{"formula": "amorphous InGaZnO_x (In/Ga/Zn molar ratio 1/3/2)", "case": "Ga atom (bonded to 4 O; 2.75 Å from the defect) at interstitial H (charge -1; as a hydroxyl; nearest metals Ga at 2.4 Å, Ga at 2.5 Å, Ga at 2.5 Å, Ga at 2.7 Å and In at 3.3 Å)", "xc": "LAK on r2SCAN geometries", "remark": "such values missed their lab check; a learned potential made the glass; it may ionize in a larger cell; metals trap two of the electrons, and in HSE06 such forms are almost never as stable as charge +1", "NQCC C_Q for Ga-71 [MHz]": 16.7}